First-principles data

- Tb2Ir2Sn (C2/c), neutral Tb vacancy: DFT (r2SCAN) (remark: 4f moments left out) net moment change per monovacancy (ΔM_vac) 0.00 Bohr magnetons
- Heusler Ni2TaAl, neutral nickel monovacancy: DFT (r2SCAN) net moment change per monovacancy (ΔM_vac) 0.00 Bohr magnetons
- W5N6 (P63/mcm), neutral N vacancy: DFT (r2SCAN) net moment change per monovacancy (ΔM_vac) 0.00 Bohr magnetons
- Ag2GeTeS2 (#36), neutral silver monovacancy: r2SCAN+rVV10 net moment change per monovacancy (ΔM_vac) 0.00 Bohr magnetons
- Mg2In2Te5 (#164), neutral magnesium monovacancy: DFT (r2SCAN) net moment change per monovacancy (ΔM_vac) 0.00 Bohr magnetons
- Sc3CdN (Pm-3m), neutral N vacancy: DFT (r2SCAN) net moment change per monovacancy (ΔM_vac) 0.00 Bohr magnetons
- MgZrPt6 (P4/mmm), neutral Mg vacancy: DFT (r2SCAN) net moment change per monovacancy (ΔM_vac) 0.00 Bohr magnetons
- Mg3Nb6O11 (P-3m1), neutral O vacancy: DFT (r2SCAN) net moment change per monovacancy (ΔM_vac) 0.00 Bohr magnetons
- Ca2FeO4 (Cmce), neutral Fe vacancy: r2SCAN+U net moment change per monovacancy (ΔM_vac) -8 Bohr magnetons
- Ca2Rh2As (#15), neutral calcium monovacancy: DFT (r2SCAN) net moment change per monovacancy (ΔM_vac) 0.00 Bohr magnetons
- ZrCl4 (zirconium(IV) chloride) (#29), neutral zirconium monovacancy: r2SCAN+rVV10 net moment change per monovacancy (ΔM_vac) 0.00 Bohr magnetons
- chalcopyrite copper gallium disulfide (#122), neutral sulfur monovacancy: DFT (r2SCAN) net moment change per monovacancy (ΔM_vac) 0.00 Bohr magnetons
- ordered CuTe0.75Se0.25 (#25), neutral copper monovacancy: DFT (r2SCAN) net moment change per monovacancy (ΔM_vac) 0.00 Bohr magnetons
- Pt2MnSi (#62), neutral manganese monovacancy: DFT (r2SCAN) net moment change per monovacancy (ΔM_vac) -4.5 Bohr magnetons
- Hf3IrN (#63), neutral nitrogen monovacancy: DFT (r2SCAN) net moment change per monovacancy (ΔM_vac) 0.00 Bohr magnetons
- Ti2Nb2C3 (#12), neutral carbon monovacancy: DFT (r2SCAN) net moment change per monovacancy (ΔM_vac) 0.00 Bohr magnetons